With SOGGA11, we obtain for the Al_B defect in β-YbBO3 (substituted fraction x = 1/8) an energy of substitution of 0.56 eV.